First-principles data

According to ωB97M-V//ωB97X-D3(BJ), the gas-phase protolysis Sn(N(CH₃)₂)4 + CH₃OH → Sn(N(CH₃)₂)3(CH₃O) + HN(CH₃)₂ has a reaction enthalpy at 298 K of -25.7 kJ/mol, a Gibbs energy of reaction at 100 °C and 1 bar of -37.3 kJ/mol, a Gibbs energy of reaction at 200 °C and 1 bar of -40.2 kJ/mol, a Gibbs energy of reaction at 300 °C and 1 bar of -43.0 kJ/mol and a Gibbs energy of reaction at 400 °C and 1 bar of -45.7 kJ/mol.

At the r2SCAN meta-GGA level, a Ga atom (bonded to 5 O; 3.85 Å from the defect) at interstitial H (charge -1; as H on metal; nearest metals Ga at 1.6 Å, In at 2.0 Å, In at 3.3 Å, Ga at 3.4 Å and Ga at 3.5 Å) in amorphous InGaO_x (In/Ga = 1/5) (remark: such values missed their lab check; a learned potential made the glass; usually not the lowest form at this charge) shows a quadrupole coupling C_Q of ⁷¹Ga of 17.4 MHz and a field-gradient asymmetry η of 0.79.